Computed values

We ran r²SCAN on O-site F in amorphous Ga-Zn mixed oxide ([Ga]:[Zn] = 1:2) (remark: a learned potential made the glass; not checked against measurements) and found that its O vacancy filling energy standard deviation across sites (½F2 as the source, initial charge 0, final charge +1, Fermi energy at the CBM) is 0.38 eV and its O vacancy filling energy standard deviation across sites (½F2 as the source, initial charge +2, final charge +1, Fermi energy at the CBM) is 0.41 eV.